Simulation summary

Q: What does Boltzmann equation in PET-MAD, on a structure that the potential relaxed and DFT didn't give for Cs2RbCu3P2 (R-3m) (temperature: 300)?
A: The relative coherence contribution to the lattice thermal conductivity at room temperature (BTE, machine-learned potential) is 24 %, the 4ph share of the total scattering rate of heat-carrying phonons at room temperature (phonon BTE with an ML potential) is 12 % and the MLIP-BTE mean free path Λ_50 at 50% thermal conductivity accumulation at room temperature is 3.7 nm.

Q: What does r2SCAN, from the Fermi surface give for TbCrC2 (Pnma)?
A: The direction-averaged plasma frequency is 2.45 eV.

Task: estimate the r²SCAN result for CsPb7 (R-3m).
Answer: enthalpy of formation -0.07 eV/atom

Q: What does r²SCAN give for CsHSe (P4/nmm)?
A: The enthalpy of formation is -0.85 eV/atom.
Experimentally, CsHSe (Pm-3m) has a formation enthalpy of -36.7 kcal/mol (298 K).

Q: What does r²SCAN give for SrNi2Ge (R-3m)?
A: The enthalpy of formation is -0.41 eV/atom.

Task: estimate the r²SCAN result for PaHfPt4 (I4mm).
Answer: volume 18.6 A^3/atom

Task: estimate the r²SCAN result for BeNH (P4/nmm).
Answer: D_calc 1.81 g cm⁻³ and cohesive energy (E_coh) 4.52 eV/atom

Q: What does GGA-PBEsol give for ScHfN2 (I4_1/amd) (wavelength: 633, thickness: 10)?
A: The minimum plasma energy over polarizations is 6.49 eV, the ratio of the two largest principal plasma energies (smaller/larger) is 1, the optical transmission window width above the lowest-energy plasmon is 0.20 eV, the reflectivity at 633 nm is 87 %, the LSPR quality factor −ε′/ε″ (λ = 633 nm) is 5.55 and the CIELAB L* is 77.